{"compound": "WMoTeSeS2", "space_group": "P3m1", "method": "r2SCAN+rVV10", "formation energy [eV atom⁻¹]": -0.65}
{"compound": "LaRh2Sb", "space_group": "R-3m", "method": "r²SCAN", "dNN(Rh–Sb) [Å]": 2.66, "dNN(La–Rh) [Å]": 3.01}
{"compound": "TiCoPtAl", "space_group": "F-43m", "method": "r²SCAN", "K0 [GPa]": 189}
{"compound": "Rb2CaCd2O4", "space_group": "C2/m", "method": "r2SCAN+SOC", "SOC-induced valence-band spin splitting [meV]": 0.00, "spin-splitting coefficient αVB [eV Å]": 0.00, "energy separation of the spin-split conduction bands [meV]": 0.00, "conduction-band spin-splitting coefficient α [eV Å]": 0.00}